At the hybrid DFT (HSE06) level, C on Si's site next to a vacancy of O in alpha-quartz SiO2 (P3221) (net spin 0 μB at charge +2 and 1 μB at charge +1, in a metastable form at charge +2) (remark: one charge is never the lowest (negative U)) shows a ΔQ (+2/+1) of 3.56 amu^½ Å and a maximum ionic displacement between the +2 and +1 charge states of 0.61 Å.
According to DFT (r2SCAN), a W atom occupying an Al lattice site in corundum (Al2O3) (overall spin moment 2 μB when the defect charge is +1, 3 μB when it is 0) (remark: a lower state was found) has a ΔQ (+1/0) of 0.90 amu^½ Å and a maximum ionic displacement between the +1 and 0 charge states of 0.07 Å.
According to DFT (r2SCAN), an Os atom occupying an Al lattice site in wurtzite AlN (overall spin moment 2 μB when the defect charge is -1, 3 μB when it is -2) has a ΔQ (-1/-2) of 9.19 amu^½ Å and a maximum ionic displacement between the -1 and -2 charge states of 0.61 Å.
At the hybrid DFT (HSE06) level, F on C's site next to a vacancy of C in 4H-SiC (P63mc) (on the quasi-cubic site of C and the quasi-cubic site of C, net spin 0 μB at charge +1 and 1 μB at charge 0, in a metastable form at charge +1) shows a ΔQ (+1/0) of 3.25 amu^½ Å and a maximum ionic displacement between the +1 and 0 charge states of 0.64 Å.
According to DD-r2SCAN, F on N's site next to Mn on Ga's site in wurtzite GaN (P63mc) (net spin 4 μB at charge +2 and 5 μB at charge +1) has a ΔQ (+2/+1) of 1.69 amu^½ Å and a maximum ionic displacement between the +2 and +1 charge states of 0.17 Å.
At the DFT (r2SCAN) level, a pair made of antisite Si on the N sublattice and a B atom occupying a Si lattice site in β-Si3N4 (at the N site with 3 Si neighbors (average distance 1.74 Å), spin moment 1 μB in the -1 charge state and 0 μB in the -2 charge state, with the -1 charge state in a metastable structure) (remark: one charge is never the lowest (negative U); the same atoms are lower as another defect) shows a ΔQ (-1/-2) of 2.64 amu^½ Å and a maximum ionic displacement between the -1 and -2 charge states of 0.42 Å.
According to DFT (r2SCAN), S on O's site in β-Ga2O3 (C2/m) (on the O site with 3 Ga neighbours at a mean 1.91 Å, net spin 1 μB at charge +3 and 0 μB at charge +2) (remark: one charge is never the lowest (negative U); one charge would lose its carrier to a band) has a ΔQ (+3/+2) of 2.69 amu^½ Å and a maximum ionic displacement between the +3 and +2 charge states of 0.15 Å.
According to HISS, a pair made of a vacancy and B on a lattice site in cubic C (#227) (overall spin moment 2 μB when the defect charge is -1, 1 μB when it is -2) (remark: the pair isn't bound at some charges) has a ΔQ (-1/-2) of 0.60 amu^½ Å and a maximum ionic displacement between the -1 and -2 charge states of 0.11 Å.
At the HISS level, a Ga atom occupying a Ti lattice site in rutile (TiO2) (overall spin moment 1 μB when the defect charge is 0, 0 μB when it is -1) (remark: depends on the cell's size) shows a ΔQ (0/-1) of 3.23 amu^½ Å and a maximum ionic displacement between the 0 and -1 charge states of 0.28 Å.